First-principles data

Task: estimate the r2SCAN result for Zr4SiC2P(11-20) in P-6m2 (thickness t = 5.0 Å).
Answer: mean distance to the nearest neighbour 2.291 Å, distance between the film's outermost nuclei 3.987 Å and shortest distance between two atoms 2.158 Å

Q: What does r2SCAN give for Hf2RhAu3(110) in P4mm (thickness t = 7.4 Å)?
A: The mean distance to the nearest neighbour is 2.753 Å, the distance between the film's outermost nuclei is 5.105 Å and the shortest distance between two atoms is 2.604 Å.

Task: estimate the PBEsol result for indium monotelluride(101) in I4/mcm (thickness t = 10.8 Å).
Answer: mean distance to the nearest neighbour 2.884 Å, distance between the film's outermost nuclei 8.998 Å and shortest distance between two atoms 2.675 Å

Task: estimate the r2SCAN+D3(BJ) result for a two-dimensional (2D) nanosheet of TaBSe in R-3m (1-layer-thick film).
Answer: mean distance to the nearest neighbour 2.289 Å, height between the outermost atoms 6.636 Å and lattice constant a 3.241 Å

Q: What does PBEsol give for a (100) slab of CaFeC (thickness t ≈ 12 Å (ordered-cell indices), Sr substitution at the outermost Ca sites)?
A: The mean distance to the nearest neighbour is 2.191 Å, the height between the outermost atoms is 10.64 Å and the distance from a replaced site to the nearest atom of the rest of the film is 2.914 Å.

Q: What does PBEsol give for Ca2Pd6Si(0001) in R-3m (thickness t = 15.1 Å)?
A: The mean distance to the nearest neighbour is 2.440 Å, the distance between the film's outermost nuclei is 12.82 Å and the shortest distance between two atoms is 2.269 Å.

Q: What does r2SCAN give for the (100) surface of Na2PtS2 in Cmc21 (5.3 Å film)?
A: The mean distance to the nearest neighbour is 2.485 Å, the distance between the film's outermost nuclei is 4.034 Å and the shortest distance between two atoms is 2.237 Å.

Task: estimate the r2SCAN result for LaIr2GeP(100) in P4/nmm (thickness t = 4.1 Å).
Answer: mean distance to the nearest neighbour 2.482 Å, distance between the film's outermost nuclei 2.275 Å and shortest distance between two atoms 2.280 Å

Q: What does r2SCAN give for Hf3RuPd2(110) in P4/mmm (thickness t = 4.5 Å)?
A: The mean distance to the nearest neighbour is 2.627 Å, the distance between the film's outermost nuclei is 2.289 Å and the shortest distance between two atoms is 2.601 Å.

Task: estimate the r2SCAN+D3(BJ) result for a two-dimensional (2D) nanosheet of TaSn2S2Se4 in C2/m (2-layer slab).
Answer: mean distance to the nearest neighbour 2.575 Å, height between the outermost atoms 9.113 Å and mean spacing of the layers 6.079 Å

Task: estimate the r2SCAN result for LaScCu4(10-10) in P6/mmm (thickness t = 3.7 Å).
Answer: mean distance to the nearest neighbour 2.627 Å, distance between the film's outermost nuclei 2.432 Å and shortest distance between two atoms 2.432 Å

Q: What does PBEsol give for a (110) slab of TiRuRhZn (thickness ≈ 8 Å, Pd substituted for the outermost Rh)?
A: The mean distance to the nearest neighbour is 2.525 Å, the height between the outermost atoms is 6.841 Å and the distance from a replaced site to the nearest atom of the rest of the film is 2.588 Å.

Task: estimate the PBEsol result for a (110) film of CaLaPdAu (about 10 Å thick, with Cu for the outermost Au).
Answer: mean distance to the nearest neighbour 2.867 Å, height between the outermost atoms 7.853 Å and distance from a replaced site to the nearest atom of the rest of the film 2.831 Å

Q: What does r2SCAN give for ordered Hg0.75Zn0.25Se(100) in I-42m (thickness t = 6.0 Å)?
A: The mean distance to the nearest neighbour is 2.447 Å, the distance between the film's outermost nuclei is 6.700 Å and the shortest distance between two atoms is 2.405 Å.

Q: What does r2SCAN give for the (10-10) surface of ScCuGe in P-62m (16.7 Å film)?
A: The mean distance to the nearest neighbour is 2.581 Å, the distance between the film's outermost nuclei is 15.79 Å and the shortest distance between two atoms is 2.461 Å.

Q: What does r2SCAN give for the (010) surface of W7Ag in Cmmm (8.9 Å film)?
A: The mean distance to the nearest neighbour is 2.669 Å, the distance between the film's outermost nuclei is 6.981 Å and the shortest distance between two atoms is 2.561 Å.